When antipolar orthorhombic (Pbca) HfO2 with Zr on 75% of the cation sites, with the dopants filling adjacent cation planes in turn, normal to the polar phase's a axis (stress-free, Zr24Hf8O64 cell) is calculated with HSE06 on r2SCAN+rVV10 geometries (remark: not checked against measurements), the highest filled level relative to the polar Pca21 phase's (aligned at the anions) is -0.13 eV and the lowest empty level relative to the polar Pca21 phase's (aligned at the anions) is -0.18 eV.
When an isolated Be⁰–I⁰ atom pair (lowest electronic state found, relative to the separate atoms) is calculated with scalar-relativistic LDA (remark: not checked against measurements; the basis may hold a barely bound electron too tightly), the interaction energy (0.3 Å apart) is 1734.6 eV.
We ran r2SCAN with half a core hole on an O atom (neighbours Zn at 1.98 Å (which has 4 O), Zn at 2.00 Å (4 O), Zn at 2.06 Å (4 O), Zn at 2.09 Å (4 O)) in amorphous InZnO_x (In/Zn = 1/3) (defect-free, quenched sample 1, 1 eV broadening, energy scale calibrated to ZnO's measured peak) (remark: not checked against measurements; a learned potential made the glass) and found that its peak cross-section of the O K-edge absorption (1st of 3 peaks) is 1.18 Mb, its peak cross-section of the O K-edge absorption (2nd of 3 peaks) is 0.80 Mb and its peak cross-section of the O K-edge absorption (3rd of 3 peaks) is 0.52 Mb.
We ran GGA-PBEsol on randomly placed W vacancies in tungsten disilicide (WSi2) (space group I4/mmm) (3.2 per 100 lattice sites, or 10% of the W sites) and found that its root-mean-square displacement of the atoms from their lattice sites is 0.06 Å and its largest principal strain against the perfect crystal at equal volume (in any cell, uncertain by up to 2 points) is 0.6 %.
When the loss of one H atom from adsorbed CH3CHCH to the Co(0001) surface, leaving CH3CCH* and H* is calculated with optB88-vdW//rev-vdW-DF2 (remark: the same calculation in rev-vdW-DF2 missed its lab check), the activation barrier from the adsorbed reactant is 0.27 eV.
When an O atom (bonded to 2 In and 1 Ga; 3.81 Å from the defect) at interstitial H (charge +1; as a hydroxyl; nearest metals In at 2.4 Å, In at 2.6 Å, In at 2.7 Å, Zn at 2.7 Å and In at 3.1 Å) in amorphous In-Ga-Zn-O (In:Ga:Zn = 4:1:1) is calculated with r²SCAN (remark: such values missed their lab check; a learned potential made the glass; the sign means little, as η is near 1), the quadrupole coupling C_Q of ¹⁷O is -3.78 MHz and the field-gradient asymmetry η is 0.92.
We ran r²SCAN on O interstitial in amorphous In-Ga-Zn-O (In:Ga:Zn = 1:3:6) (at a site where it rests at charge 0 as a peroxide ion, with O bonded to Ga at 1.92 Å, Zn at 2.02 Å, and O bonded to Zn at 2.05 Å, Zn at 2.06 Å, In at 2.65 Å) (remark: a learned potential made the glass; not checked against measurements, and a related check on crystals missed; a single hole may be bound too weakly; one site in one model) and found that its transition level below conduction band (0/-1) is 0.95 eV, its transition level below conduction band (-1/-2) is 0.87 eV, its transition level above valence band (0/-1) is 0.40 eV and its transition level above valence band (-1/-2) is 0.48 eV.
When the removal of one surface atom as H2O(g) on rearranged form of amorphous InGaZnO4 with OH, after adsorbing 1.7 HCl per nm² (1.16 nm² cell) is calculated with RPBE//r2SCAN+rVV10 (remark: not checked against measurements; a rebuilt layer, which a real surface needn't reach; an upper bound; one patch of a glass that a learned potential made), the removal energy (at the easiest site found, with any ligands taken from the surface) is 0.25 eV.
When an isolated Na⁰–Ba⁰ atom pair (lowest electronic state found) is calculated with scalar-relativistic r2SCAN, the highest occupied orbital energy (3 Å apart) is -2.29 eV, the highest occupied orbital energy (3.25 Å apart) is -2.61 eV and the highest occupied orbital energy (3.5 Å apart) is -2.65 eV.
We ran RPBE on r2SCAN+rVV10 geometries on single Ta atom on freestanding pristine monolayer GaS (remark: not checked against measurements; a trap on the path costs more to leave) and found that its barrier to pass through the sheet from where it lands is 0.42 eV.
When the transition state in the aqueous cleavage of the Si-O bond of Si(CH3)3-OSiH3 (a cluster model of a low-k organosilicate) by two HF (3 further explicit waters, etchant at 1 mol/L, its parts already together, direct path with no adduct; at this point: Si-F forms, Si-O breaks and 5 H transfers) is calculated with B3LYP-D4/C-PCM, the Si-O distance (bond to the leaving group) is 1.982 Å, the magnitude of the imaginary frequency is 162 cm-1, the Si-F distance (forming bond) is 1.900 Å and the angle between the forming bond and the bond to the leaving group is 178 degrees.
When the reaction BuSH → SBu* + H* (by S-H scission, opening one of the surface's Si-O bonds; BuSH = butanethiol) on dried amorphous SiO2, with strained, exposed Si and 1.4 free OH per nm² (1.45 nm² cell, gas at 10 Pa) is calculated with transition-state theory on ωB97M-V//r2SCAN+rVV10 (remark: r2SCAN+rVV10 missed its lab check on sticking probabilities; one patch of a glass that a learned potential made; the product can fall back, so it assumes a further step that takes 1 s; the slab has a lower form), the log10 of the net rate per site in s⁻¹, ignoring competing reactions (150 °C) is 4.3, the log10 of the net rate per site in s⁻¹, ignoring competing reactions (250 °C) is 3.4, the log10 of the net rate per site in s⁻¹, ignoring competing reactions (350 °C) is 0.8 and the log10 of the net rate per site in s⁻¹, ignoring competing reactions (450 °C) is -1.2.
We ran scalar-relativistic r2SCAN on an isolated Nb⁰–Pt⁰ atom pair (lowest electronic state found) and found that its highest occupied orbital energy (1.4 Å apart) is -3.52 eV, its highest occupied orbital energy (1.5 Å apart) is -3.65 eV, its highest occupied orbital energy (1.6 Å apart) is -3.75 eV, its highest occupied orbital energy (1.8 Å apart) is -3.93 eV and its highest occupied orbital energy (2 Å apart) is -4.11 eV.
When the gas-phase reaction Al(OiPr)3 → AlH(OiPr)2 + Me2CO is calculated with transition-state theory on CCSD(T)//PBE0-D3(BJ) (remark: not checked against measurements; the saddle lies below the separated products), the log10 of the high-pressure rate constant in s⁻¹ (200 °C) is -2.8, the log10 of the high-pressure rate constant in s⁻¹ (300 °C) is 0.3 and the log10 of the high-pressure rate constant in s⁻¹ (400 °C) is 2.5.
When the etch step (*Si)SiF3 + H2O2(g) → *Si(OH) + SiF3(OH)(g) (H2O2 breaking the last Si-Si back bond; once the site has reacted with 2 HF) on Si(111) with a full layer of H, one on each top Si atom (1.15 nm² cell) is calculated with rev-vdW-DF2//r2SCAN+rVV10 (remark: r2SCAN+rVV10 missed its lab check on barriers; a lower path may exist), the activation barrier (from the adsorbed state) is 0.63 eV, the transition-state energy (relative to the separated reactants) is 0.37 eV, the reverse barrier (from the adsorbed products) is 5.69 eV and the overall barrier (largest rise from any state to a later one, desorption included) is 0.63 eV.
When the reaction Si-CH3 + HF → Si-F + CH4 of one molecule with one Si-CH3 bond in a-SiC:H with 42 at.% H (modeled as Si40C44H60) (at one 1.85 Å bond picked for a low transition state, with the attacked Si bonded to 4 C, and the leaving C to 3 H and 1 Si at angles of 105°, 111° and 116° to the bond) is calculated with transition-state theory on r2SCAN+rVV10 (remark: not checked against measurements; the glass is a bond-switching model; no tunnelling or back reaction), the log10 of the prefactor in s⁻¹ (including the zero-point term, 900 °C) is 12.3.